According to r2SCAN meta-GGA, ZrAuGaSn (Pmmm) has an occupation n_4d per Zr atom of 3.3, a band center ε_4d − EF of occupied Zr states of -2.45 eV, an occupation n_5d per Au atom of 9.6, a band center ε_5d − EF of occupied Au states of -5.16 eV, an occupation n_4s per Ga atom of 1.3 and a band center ε_4s − EF of occupied Ga states of -6.44 eV.
At the r2SCAN meta-GGA level, ordered Sc₂In₀.₅Al₀.₅N (P-6m2, No. 187) shows an occupation n_3d per Sc atom of 1.6, a band center ε_3d − EF of occupied Sc states of -2.33 eV, an occupation n_5s per In atom of 1.2, a band center ε_5s − EF of occupied In states of -5.23 eV, an occupation n_5p per In atom of 2.3 and a band center ε_5p − EF of occupied In states of -2.33 eV.
According to HSE06 hybrid DFT, SrCoF₆ (R-3, No. 148) has a computed band gap Eg of 3.72 eV.
According to r2SCAN meta-GGA, Tl2ScF5 (C2/c) has an enthalpy of formation of -3.11 eV atom⁻¹.